Computed values

* Sc2N in Fd-3m, (211) surface: r2SCAN meta-GGA surface energy σ 1.82 J/m^2
* BaGe$_{2}$P$_{2}$ in P4$_{2}$mc: r²SCAN+rVV10 magnetic moment 0.00 Bohr magnetons per atom
* CoCrGe in P6$_{3}$/mmc: r2SCAN meta-GGA formation energy per atom -0.08 eV/atom
* In$_{2}$ZnGeN$_{4}$ in Pc, temperature: 600, bands: hse06, carriers: holes, doping: 19: AMSET without the carriers' screening of phonons (r²SCAN's bands fitted to HSE06's, with spin-orbit coupling) p-type Seebeck coefficient S (10¹⁹ cm⁻³, 600 K, AMSET) 429 μV/K, AMSET-calculated p-type power factor maximized over carrier concentration at 600 K 12.6 μW/(cm K²), p-type PF_max (AMSET, best axis, 600 K) 13.5 μW/(cm K²), AMSET peak σS² along the most favorable axis divided by σS² along the least favorable axis at equal p-type doping and 600 K 1.2, figure of merit zT at 600 K and optimal hole doping, using an assumed value of κ$_{l}$ 0.44
* RbMnO2 in P-1: r2SCAN meta-GGA density ρ 4.20 g/cm^3, formation energy with respect to competing phases -59 meV/atom, cohesive energy E$_{c}$ 4.38 eV/atom
* Zr4BN3 in Pm-3m: anisotropic Eliashberg theory in r²SCAN anisotropic Migdal–Eliashberg critical temperature T$_{c}$ calculated with r²SCAN 6.0 K
* Gd$_{2}$CI in P6$_{3}$/mmc: r2SCAN meta-GGA G-modulus 45 GPa, tensile modulus 110 GPa
* MgHg2CdS4 in I-42m: perturbation theory (r²SCAN) ion-clamped dielectric constant passed to AMSET 6.2
* SnSc$_{2}$C MAX phase: r2SCAN meta-GGA compression modulus 101 GPa
* Zn$_{5}$Ca in P6/mmm, (21$\bar{3}$0) slab: r2SCAN meta-GGA surface energy σ 1.10 J/m^2
* La$_{4}$Ge$_{2}$Bi in I$\bar{4}$2d: r2SCAN meta-GGA compression modulus 48 GPa
* VHfSi in I4/mmm: r2SCAN meta-GGA cell volume per atom 15.9 Å3/atom